DFT results

When FeOs3In12 (space group No. 38) is calculated with rSCAN (remark: doubtful: it includes the strain energy of another functional's geometry), the excess enthalpy over a mechanical mixture of P42/mnm OsIn3 and P42/mnm FeIn3 is 2.952 meV atom⁻¹.